Calculated properties

* bixbyite In2O3 (Ia-3, no. 206), Mo interstitial: r²SCAN (remark: the spin is unsure; a lower state may be missing; this charge state isn't settled) local magnetic moment on the Mo atom in charge state +5, within its PAW sphere 0.71 μ_B, local magnetic moment on the Mo atom in charge state +4, within its PAW sphere 1.57 μ_B, local magnetic moment on the Mo atom in charge state +3, within its PAW sphere 2.37 μ_B